Calculated properties

Crystal & Symmetry & Theory & Cohesive energy (Ec) [eV/atom] \\
\hline
KZn4(BO3)3 & P2/c & r2SCAN+rVV10 & 5.22 \\